DFT-LDA gives HfTa5N6 [P-6m2] a density of states within about 0.4 eV of the Fermi level of 0.211 states/eV per atom.

r2SCAN+SOC gives Hf4ZrS9Te [P3m1] (uniaxially strained by +3% along [11-20]) a density of states within about 0.4 eV of the Fermi level of 0.182 states/eV per atom.

TM gives RhSn2 [I4/mcm] (remark: doubtful) a density of states within about 0.4 eV of the Fermi level of 0.389 states/eV per atom.

r2SCAN meta-GGA gives TaCo3 [Fmmm] a density of states within about 0.4 eV of the Fermi level of 0.866 states/eV per atom, a spin polarisation near the Fermi level of -65.18 % and a largest spin moment on one atom of 1.265 μB.